[r2SCAN meta-GGA] GeOSe in Cc: NN Ge–O separation = 1.76 Å, NN Ge–Se separation = 2.34 Å
[r2SCAN meta-GGA] La5MgAl4 in P4/mmm: NN La–Al separation = 3.27 Å, NN La–Mg separation = 3.47 Å
[r2SCAN meta-GGA] Zn2Rh3Ge in Cmmm: NN Rh–Ge separation = 2.51 Å, NN Rh–Zn separation = 2.58 Å
[r2SCAN+rVV10] CsK5At6 in C2/m: NN K–At separation = 3.51 Å, NN Cs–At separation = 3.80 Å